| Crystal | Symmetry | Method | net magnetization [μB/atom] |
|---|---|---|---|
| CaCuO2 | Cmcm | r2SCAN+U | 0.00 |
| Mg2InNpO6 | R3, No. 146 | r2SCAN meta-GGA | 0.20 |